a single Mo adatom at an A step (with a square microfacet) of Rh(111) by transition-state theory on r2SCAN+rVV10 with PBEsol's prefactor (remark: this method missed its lab check on barriers; the adatom is metastable, as it's lower once it enters or rearranges the surface; the slab's magnetism may be an artefact) => on-terrace surface-diffusion hopping rate per path at 25 °C 140000 s⁻¹, on-terrace surface-diffusion hopping rate per path at 100 °C 4.3e+06 s⁻¹, on-terrace surface-diffusion hopping rate per path at 250 °C 2.2e+08 s⁻¹, on-terrace surface-diffusion hopping rate per path at 400 °C 1.9e+09 s⁻¹
a single Ru adatom at a close-packed step of Cu(100) by transition-state theory on PBEsol with r2SCAN+rVV10's prefactor (remark: the same calculation in r2SCAN+rVV10 missed its lab check on barriers; the adatom is metastable, as it's lower once it enters or rearranges the surface) => on-terrace surface-diffusion hopping rate per path at 25 °C 0.00071 s⁻¹, on-terrace surface-diffusion hopping rate per path at 100 °C 1.0 s⁻¹, on-terrace surface-diffusion hopping rate per path at 250 °C 4100 s⁻¹, on-terrace surface-diffusion hopping rate per path at 400 °C 410000 s⁻¹
a single Ir adatom at a B step (with a triangular microfacet), with Ru in every second site of its edge, of Ir(111) by transition-state theory on r2SCAN+rVV10 with PBEsol's prefactor (remark: this method missed its lab check on barriers; the slab's magnetism may be an artefact; the added element's arrangement is assumed) => on-terrace surface-diffusion hopping rate per path at 25 °C 880000 s⁻¹, on-terrace surface-diffusion hopping rate per path at 100 °C 1.7e+07 s⁻¹, on-terrace surface-diffusion hopping rate per path at 250 °C 5.2e+08 s⁻¹, on-terrace surface-diffusion hopping rate per path at 400 °C 3.4e+09 s⁻¹
single Mo adatom at a close-packed Mo(110) step with Al occupying half of the edge sites in alternation by transition-state theory on RPBE with r2SCAN+rVV10's prefactor (remark: the same calculation in r2SCAN+rVV10 missed its lab check on barriers; the adatom is metastable, as it's lower once it enters or rearranges the surface; the added element's arrangement is assumed) => on-terrace surface-diffusion hopping rate per path at 25 °C 310 s⁻¹, on-terrace surface-diffusion hopping rate per path at 100 °C 29000 s⁻¹, on-terrace surface-diffusion hopping rate per path at 250 °C 5.1e+06 s⁻¹, on-terrace surface-diffusion hopping rate per path at 400 °C 8.9e+07 s⁻¹
homoepitaxial Ru adatom at the A step of Ru(0001) (square microfacet, Zn in every third edge site) by transition-state theory on RPBE with PBEsol's prefactor (remark: the same calculation in r2SCAN+rVV10 missed its lab check on barriers; the adatom is metastable, as it's lower once it enters or rearranges the surface; the added element's arrangement is assumed) => on-terrace surface-diffusion hopping rate per path at 25 °C 0.098 s⁻¹, on-terrace surface-diffusion hopping rate per path at 100 °C 51 s⁻¹, on-terrace surface-diffusion hopping rate per path at 250 °C 64000 s⁻¹, on-terrace surface-diffusion hopping rate per path at 400 °C 3.4e+06 s⁻¹